Task: estimate the LDA result for AgZnSeH (R-3m).
Answer: hole conductivity effective mass (directional harmonic mean) 0.384 m_0

Q: What does OFR2 give for Mg3Se2Te (P3m1)?
A: The hole conductivity effective mass (directional harmonic mean) is 0.517 m_0.

Q: What does rev-vdW-DF2 give for BiBr2I (C2/m)?
A: The hole conductivity effective mass (directional harmonic mean) is 1.506 m_0, the polycrystalline shear modulus in the Voigt-Reuss-Hill approximation is 5.43 GPa, the polycrystalline Young's modulus (Hill) is 14.12 GPa and the ν_VRH is 0.300.

Task: estimate the mTASK result for AlB4N5 (Imm2) (remark: doubtful).
Answer: hole conductivity effective mass (directional harmonic mean) 0.661 m_0

Task: estimate the WC result for MgSb4O8 (P-1).
Answer: hole conductivity effective mass (directional harmonic mean) 1.529 m_0

Task: estimate the r2SCAN result for Rb2K2AgAuAs2 (Pm) (remark: doubtful).
Answer: hole conductivity effective mass (directional harmonic mean) 3.517 m_0

Task: estimate the HSE06 result for ScMnBr5 (C2/c).
Answer: hole conductivity effective mass (directional harmonic mean) 1.283 m_0 and maximum local spin moment 4.575 μ_B

Q: What does rev-vdW-DF2 give for WOBr4 (I4) (-2.25% biaxial strain in the (001) plane)?
A: The hole conductivity effective mass (directional harmonic mean) is 0.642 m_0, the strain energy is 3.046 meV/atom and the average in-plane stress (σxx + σyy)/2 (tensile > 0) is -0.805 GPa.

Task: estimate the r2SCAN result for X2-Y2SiO5 (+1.5% biaxial strain in the (010) plane) (remark: doubtful).
Answer: hole conductivity effective mass (directional harmonic mean) 2.006 m_0

Task: estimate the rVV10 result for C15H10Se2 (P-1) (remark: doubtful).
Answer: hole conductivity effective mass (directional harmonic mean) 4.928 m_0

Task: estimate the SCAN result for BeO (P42/mnm) (+2% biaxial strain in the (100) plane).
Answer: hole conductivity effective mass (directional harmonic mean) 2.546 m_0, 50th-percentile optical transition energy 14.95 eV, strain energy 7.253 meV/atom and average in-plane stress (σxx + σyy)/2 (tensile > 0) 8.709 GPa

Q: What does r2SCAN give for C10H20MgO12 (P-1) (at 1 GPa)?
A: The hole conductivity effective mass (directional harmonic mean) is 4.026 m_0.

Q: What does MGGAC give for Pb2GeCl6 (R-3m)?
A: The hole conductivity effective mass (directional harmonic mean) is 1.824 m_0.

Task: estimate the revTPSS result for C18H8S4 (P21/c).
Answer: hole conductivity effective mass (directional harmonic mean) 1.537 m_0

Q: What does rev-vdW-DF2 give for ZrSnPt2Se8 (C2/m) (remark: doubtful: the gap is so narrow that the bands may be inverted)?
A: The hole conductivity effective mass (directional harmonic mean) is 0.324 m_0.

Task: estimate the TASK result for CsPo (Pbam) (+1% biaxial strain in the (001) plane).
Answer: hole conductivity effective mass (directional harmonic mean) 0.762 m_0

Task: estimate the LAK result for Cu2CdSiS2Te2 (C2).
Answer: hole conductivity effective mass (directional harmonic mean) 0.344 m_0

Q: What does r2SCAN give for Cu2SiSe3 (Cc) (-0.8% biaxial strain in the (010) plane)?
A: The hole conductivity effective mass (directional harmonic mean) is 0.293 m_0, the strain energy is 1.180 meV/atom and the average in-plane stress (σxx + σyy)/2 (tensile > 0) is -1.062 GPa.

Q: What does PBEsol give for Sn2Pb2GeSTe4 (Imm2) (+0.5% biaxial strain in the (001) plane)?
A: The hole conductivity effective mass (directional harmonic mean) is 0.090 m_0, the strain energy is 0.515 meV/atom and the average in-plane stress (σxx + σyy)/2 (tensile > 0) is 0.656 GPa.

Q: What does TASK give for SrCaO4 (C2/m) (remark: doubtful)?
A: The hole conductivity effective mass (directional harmonic mean) is 1.543 m_0.

Q: What does r2SCAN give for MgAg2MoSe4 (I-4) (remark: not the ground state)?
A: The hole conductivity effective mass (directional harmonic mean) is 1.233 m_0, the polycrystalline shear modulus in the Voigt-Reuss-Hill approximation is 11.76 GPa, the polycrystalline Young's modulus (Hill) is 32.82 GPa, the elastic constant C11 is 64.07 GPa, the elastic constant C12 is 46.16 GPa and the elastic constant C13 is 47.18 GPa.

Q: What does r2SCAN give for Zn5SeTe4 (Cm)?
A: The hole conductivity effective mass (directional harmonic mean) is 0.252 m_0.

Q: What does TASK give for LiAgGa2Se4 (I-4)?
A: The hole conductivity effective mass (directional harmonic mean) is 0.654 m_0.

Q: What does HSE12 give for Sr2CdO3 (I4/mmm) (remark: doubtful)?
A: The hole conductivity effective mass (directional harmonic mean) is 1.338 m_0.

Task: estimate the LDA result for C8H12S4 (P-1) (remark: doubtful).
Answer: hole conductivity effective mass (directional harmonic mean) 2.045 m_0

Q: What does HSE06+D3 give for C16H48Ge4Ga2P2 (P-1) (remark: doubtful)?
A: The hole conductivity effective mass (directional harmonic mean) is 4.149 m_0.

Q: What does HSE06+D3(BJ) give for C5H7N11O6 (P-1) (at 0.5 GPa) (remark: doubtful)?
A: The hole conductivity effective mass (directional harmonic mean) is 4.444 m_0.

Task: estimate the mBJ result for InAlSb2 (R3m).
Answer: hole conductivity effective mass (directional harmonic mean) 0.153 m_0

Task: estimate the r²SCAN+rVV10 result for Sn2GeSe6 (P-3m1).
Answer: hole conductivity effective mass (directional harmonic mean) 1.098 m_0

Q: What does TASK give for wurtzite MgTe (P63mc) (+1.8% shear strain between [1-100] and [11-20])?
A: The hole conductivity effective mass (directional harmonic mean) is 0.613 m_0.

Q: What does r2SCAN give for KAg3ZrSe2S2 (Cmm2) (+3% biaxial strain in the (001) plane)?
A: The hole conductivity effective mass (directional harmonic mean) is 0.866 m_0, the strain energy is 8.748 meV/atom and the average in-plane stress (σxx + σyy)/2 (tensile > 0) is 1.649 GPa.

Task: estimate the PBEsol result for SrHOF (P63mc) (remark: doubtful).
Answer: hole conductivity effective mass (directional harmonic mean) 6.436 m_0